Calculated properties

Q: What does hybrid DFT (HSE06) give for Ir2NiPt in I-4m2, #119 (biaxially strained by +0.75% in the (001) plane) (remark: without LO-TO splitting)?
A: The ω_max(Γ) is 236 cm-1.